formula	space group	theory	ε2^inter(0.5 eV)	ε2^inter(0.75 eV)	ε2^inter(1 eV)	ε2^inter(1.25 eV)	ε2^inter(1.5 eV)	ε2^inter(2 eV)
Bi2Te	P-3m1	r²SCAN+rVV10	43	39	38	39	41	51